DFT results

scalar-relativistic r2SCAN predicts that the isolated neutral Mg–Mo diatomic system (lowest-energy electronic solution found) has an energy of the next electron configuration found above the lowest at 0.2 Å separation of 0.72 eV, an energy of the next electron configuration found above the lowest at 0.45 Å separation of 0.07 eV, an energy of the next electron configuration found above the lowest at 0.5 Å separation of 0.84 eV, an energy of the next electron configuration found above the lowest at 0.8 Å separation of 0.53 eV, an energy of the next electron configuration found above the lowest at 1 Å separation of 0.89 eV and an energy of the next electron configuration found above the lowest at 1.1 Å separation of 0.02 eV.

scalar-relativistic r2SCAN gives an isolated pair of neutral Co and Sn atoms (lowest electronic state found) an energy of the next electron configuration found above the lowest at 1.1 Å separation of 0.84 eV, an energy of the next electron configuration found above the lowest at 1.2 Å separation of 0.18 eV, an energy of the next electron configuration found above the lowest at 1.3 Å separation of 0.17 eV, an energy of the next electron configuration found above the lowest at 1.4 Å separation of 0.38 eV, an energy of the next electron configuration found above the lowest at 1.5 Å separation of 0.20 eV and an energy of the next electron configuration found above the lowest at 1.6 Å separation of 0.19 eV.

scalar-relativistic r2SCAN gives the isolated neutral B–Al diatomic system (lowest-energy electronic solution found) an energy of the next electron configuration found above the lowest at 0.7 Å separation of 0.28 eV, an energy of the next electron configuration found above the lowest at 0.8 Å separation of 0.07 eV, an energy of the next electron configuration found above the lowest at 0.9 Å separation of 0.17 eV, an energy of the next electron configuration found above the lowest at 1 Å separation of 0.50 eV, an energy of the next electron configuration found above the lowest at 1.1 Å separation of 0.96 eV and an energy of the next electron configuration found above the lowest at 1.2 Å separation of 0.49 eV.

scalar-relativistic r2SCAN gives the isolated neutral Be–Pt diatomic system (lowest-energy electronic solution found) an energy of the next electron configuration found above the lowest at 0.45 Å separation of 0.93 eV, an energy of the next electron configuration found above the lowest at 0.8 Å separation of 0.99 eV and an energy of the next electron configuration found above the lowest at 0.9 Å separation of 0.38 eV.

scalar-relativistic r2SCAN predicts that the isolated neutral Rh–Pd diatomic system (lowest-energy electronic solution found) has an energy of the next electron configuration found above the lowest at 1.1 Å separation of 0.76 eV, an energy of the next electron configuration found above the lowest at 1.2 Å separation of 0.39 eV, an energy of the next electron configuration found above the lowest at 1.3 Å separation of 0.96 eV, an energy of the next electron configuration found above the lowest at 1.4 Å separation of 0.79 eV, an energy of the next electron configuration found above the lowest at 1.5 Å separation of 0.35 eV and an energy of the next electron configuration found above the lowest at 1.6 Å separation of 0.18 eV.

scalar-relativistic r2SCAN predicts that the isolated neutral Se–Mo diatomic system (lowest-energy electronic solution found) has an energy of the next electron configuration found above the lowest at 0.9 Å separation of 0.22 eV, an energy of the next electron configuration found above the lowest at 1 Å separation of 0.24 eV, an energy of the next electron configuration found above the lowest at 1.1 Å separation of 0.51 eV, an energy of the next electron configuration found above the lowest at 1.2 Å separation of 0.11 eV, an energy of the next electron configuration found above the lowest at 1.3 Å separation of 0.68 eV and an energy of the next electron configuration found above the lowest at 1.4 Å separation of 0.01 eV.

scalar-relativistic r2SCAN gives an isolated pair of neutral Sn and W atoms (lowest electronic state found) an energy of the next electron configuration found above the lowest at 0.4 Å separation of 0.25 eV, an energy of the next electron configuration found above the lowest at 0.45 Å separation of 0.70 eV, an energy of the next electron configuration found above the lowest at 0.6 Å separation of 0.78 eV, an energy of the next electron configuration found above the lowest at 0.7 Å separation of 0.98 eV, an energy of the next electron configuration found above the lowest at 0.8 Å separation of 0.95 eV and an energy of the next electron configuration found above the lowest at 0.9 Å separation of 0.80 eV.

scalar-relativistic r2SCAN gives an isolated pair of neutral Sc and Ir atoms (lowest electronic state found) an energy of the next electron configuration found above the lowest at 0.7 Å separation of 0.83 eV.

scalar-relativistic r2SCAN predicts that the isolated neutral O–Kr diatomic system (lowest-energy electronic solution found) has an energy of the next electron configuration found above the lowest at 0.2 Å separation of 0.82 eV, an energy of the next electron configuration found above the lowest at 0.25 Å separation of 0.98 eV, an energy of the next electron configuration found above the lowest at 0.4 Å separation of 0.31 eV, an energy of the next electron configuration found above the lowest at 0.5 Å separation of 0.02 eV, an energy of the next electron configuration found above the lowest at 2 Å separation of 0.37 eV and an energy of the next electron configuration found above the lowest at 2.4 Å separation of 0.68 eV.

scalar-relativistic r2SCAN gives the isolated neutral S–Lu diatomic system (lowest-energy electronic solution found) an energy of the next electron configuration found above the lowest at 0.25 Å separation of 0.33 eV, an energy of the next electron configuration found above the lowest at 0.35 Å separation of 0.33 eV, an energy of the next electron configuration found above the lowest at 0.6 Å separation of 0.44 eV, an energy of the next electron configuration found above the lowest at 0.8 Å separation of 0.57 eV, an energy of the next electron configuration found above the lowest at 0.9 Å separation of 0.77 eV and an energy of the next electron configuration found above the lowest at 1 Å separation of 0.96 eV.

scalar-relativistic r2SCAN predicts that the isolated neutral Be–Lu diatomic system (lowest-energy electronic solution found) has an energy of the next electron configuration found above the lowest at 0.2 Å separation of 0.85 eV, an energy of the next electron configuration found above the lowest at 0.25 Å separation of 0.49 eV, an energy of the next electron configuration found above the lowest at 0.3 Å separation of 0.06 eV, an energy of the next electron configuration found above the lowest at 0.4 Å separation of 0.27 eV, an energy of the next electron configuration found above the lowest at 0.45 Å separation of 0.56 eV and an energy of the next electron configuration found above the lowest at 0.5 Å separation of 0.82 eV.

scalar-relativistic r2SCAN gives the isolated neutral Sc–Kr diatomic system (lowest-energy electronic solution found) an energy of the next electron configuration found above the lowest at 1.8 Å separation of 0.17 eV, an energy of the next electron configuration found above the lowest at 2 Å separation of 0.18 eV, an energy of the next electron configuration found above the lowest at 2.2 Å separation of 0.06 eV, an energy of the next electron configuration found above the lowest at 2.6 Å separation of 0.04 eV, an energy of the next electron configuration found above the lowest at 2.8 Å separation of 0.07 eV and an energy of the next electron configuration found above the lowest at 3 Å separation of 0.08 eV.